With GGA-PBEsol, we obtain for tetragonal AuPd₂Zn (P4/mmm) (remark: doubtful: two programs disagree under PBEsol) a density of states within about 0.2 eV of the Fermi energy of 0.536 states/eV per atom, a direction-averaged resistivity scaling figure of merit (ρ_0λ) of 10.39 10⁻¹⁶ Ω m², a basal-plane resistivity scaling figure of merit (ρ_0λ) of 12.49 10⁻¹⁶ Ω m², a v_t (polycrystal) of 1.737 km/s and a θ_D^el of 237.7 K.
Calculations on hexagonal Si₃Sn (P6̄m2) (ε_[0001] = +1%, uniaxial) with r2SCAN+rVV10 yield a density of states within about 0.2 eV of the Fermi energy of 0.101 states/eV per atom.
Calculations on YNi2GeAs (I4mm) with r²SCAN yield a density of states within about 0.2 eV of the Fermi energy of 0.437 states/eV per atom.
With GGA-PBEsol, we obtain for MgHfZnGa (Pmmm) (+2.25% biaxial strain in the (010) plane, other dimensions held) a density of states within about 0.2 eV of the Fermi energy of 0.347 states/eV per atom, an average Fermi velocity of 6.184 10⁵ m/s, a strain energy of 11.58 meV atom⁻¹ and a mean in-plane normal stress in the tension-positive convention of 4.543 GPa.
Calculations on Ti4RhPd (P4/mmm) (-3% biaxial strain in the (001) plane) with SCAN yield a density of states within about 0.2 eV of the Fermi energy of 0.575 states/eV per atom.
Calculations on cubic PdScSn (F4̄3m) with DFT-LDA yield a density of states within about 0.2 eV of the Fermi energy of 0.941 states/eV per atom, an average Fermi velocity of 3.324 10⁵ m/s, a shear modulus (VRH average) of 36.25 GPa, a VRH Young's modulus of 98.35 GPa, a c11 of 168.1 GPa and a c12 of 87.53 GPa.
With MS-B86bl, we obtain for orthorhombic AgIrMo₅Ti (Pmm2) a density of states within about 0.2 eV of the Fermi energy of 1.043 states/eV per atom.
Calculations on tetragonal LiPt₂Ru (P4/mmm) with LAK yield a density of states within about 0.2 eV of the Fermi energy of 0.927 states/eV per atom and an average Fermi velocity of 3.830 10⁵ m/s.
With GGA-PBEsol, we obtain for tetragonal CuMgSe₄Zn₂ (I4̄2m) (remark: doubtful: the average over energy may be far from the value at the Fermi level itself, and can even change the other way) a density of states within about 0.2 eV of the Fermi energy of 0.618 states/eV per atom.
Calculations on LaRu2Sb2 (I4/mmm) with WC+SOC yield a density of states within about 0.2 eV of the Fermi energy of 0.515 states/eV per atom.
With rVV10, we obtain for NbPt2 (Immm) (-0.8% biaxial strain in the (001) plane) a density of states within about 0.2 eV of the Fermi energy of 0.578 states/eV per atom, an average Fermi velocity of 5.867 10⁵ m/s, a strain energy of 2.953 meV atom⁻¹ and a mean in-plane normal stress in the tension-positive convention of -3.487 GPa.
Calculations on NiAs-type IrSn (P6₃/mmc) ((112̄0) biaxial strain, ε = +1%) with r2SCAN+SOC yield a density of states within about 0.2 eV of the Fermi energy of 0.405 states/eV per atom and an average Fermi velocity of 7.365 10⁵ m/s.
Calculations on tetragonal C₂MoSiTa₂ (I4mm) with r²SCAN yield a density of states within about 0.2 eV of the Fermi energy of 0.466 states/eV per atom, an isotropically averaged Drude plasma energy of 4.151 eV, an in-plane Drude plasma frequency of 4.989 eV, an unscreened plasma frequency along c of 1.380 eV, a direction-averaged resistivity scaling figure of merit (ρ_0λ) of 13.21 10⁻¹⁶ Ω m² and a basal-plane resistivity scaling figure of merit (ρ_0λ) of 9.400 10⁻¹⁶ Ω m².
With optB88-vdW, we obtain for orthorhombic GaHf₃N₂ (Immm) a density of states within about 0.2 eV of the Fermi energy of 0.293 states/eV per atom.
With DFT-LDA, we obtain for Ga3AlN2As2 (Cm) a density of states within about 0.2 eV of the Fermi energy of 0.068 states/eV per atom.
With HSE, we obtain for ZrNi6Al (P4/mmm) (+3% biaxial strain in the (110) plane) a density of states within about 0.2 eV of the Fermi energy of 0.515 states/eV per atom, a strain energy of 21.39 meV atom⁻¹ and a mean in-plane normal stress in the tension-positive convention of 9.293 GPa.